Simulation summary

amorphous InGaZnO4 (cooled at 270 K/ps), Ga atom (bonded to 4 O at 1.78 to 1.89 Å), defect-free, quenched sample 1 by LAK on r²SCAN geometries (remark: such values missed their lab check; a learned potential made the glass) → C_Q(⁷¹Ga) -19.3 MHz